First-principles data

melt-quenched amorphous InGaZnO₄ (quench rate 3 K/ps), Zn atom (bonded to 3 O and 1 H; to 4 O without the defect; 1.97 Å from the defect) at an O vacancy holding two H (charge +2; as one H on metal and a hydroxyl; the missing O was bonded to 2 In, 1 Ga and 1 Zn; nearest metals Ga at 1.9 Å, Zn at 2.1 Å, In at 2.3 Å, In at 2.5 Å and Zn at 3.3 Å) | LAK on r2SCAN geometries (remark: such values missed their lab check; a learned potential made the glass) | C_Q (e²qQ/h) of ⁶⁷Zn -38.4 MHz
a-InZnO (In:Zn = 1:3), Zn atom (bonded to 4 O; 3.70 Å from the defect) at an O vacancy (charge 0; the missing O was bonded to 4 Zn; nearest metals Zn at 1.5 Å, Zn at 1.9 Å, Zn at 2.2 Å, Zn at 2.3 Å and Zn at 3.3 Å) | LAK on r2SCAN geometries (remark: such values missed their lab check; a learned potential made the glass; includes a lasting rearrangement of the glass; the sign means little, as η is near 1) | C_Q (e²qQ/h) of ⁶⁷Zn 22.6 MHz